First-principles data

At the LAK with a full core hole on r2SCAN geometries level, an O atom (neighbours Ga at 1.87 Å (which has 4 O), In at 2.16 Å (5 O), Zn at 2.26 Å (5 O), In at 2.34 Å (5 O); 2.39 Å from the defect) at an O vacancy (charge +2; the missing O was bonded to 3 In and 1 Zn; nearest metals Zn at 1.7 Å, In at 2.2 Å, In at 2.3 Å, Ga at 3.1 Å and Ga at 3.3 Å) in InGaZnO<sub>4</sub> in the amorphous state (broadened by 1 eV, energy scale aligned to the experimental peak of ZnO) (remark: not checked against measurements; a learned potential made the glass; includes a lasting rearrangement of the glass) shows an O K-edge absorption intensity at the top of peak 1 of 2 (as a cross section) of 1.09 Mb and a X-ray absorption cross-section σ at the 2nd of 2 O K-edge peaks of 0.95 Mb.